DFT results

Compound, Symmetry, Case, Method, Result
HfTi₂Mo₃C₆, P6₃/mcm, neutral C vacancy (V_{C}), r2SCAN with the RPA's correction, energy to create a vacancy of the most electronegative constituent (RPA-corrected) 1.37 eV
In₈As₇P, F-43m, -, r2SCAN+rVV10, minimum swap energy ΔE_swap over pairs of unlike atoms 2.72 eV
Ga₁₅TiSn₇IrO₄₀, P1, -, r2SCANh, computed Eg (with SOC) 1.62 eV; formation energy ΔEcp relative to the most competing phases 93 meV/atom
Ac₂MgTiO₆, R-3, -, DFT (r2SCAN), net magnetization 0.00 Bohr magnetons per atom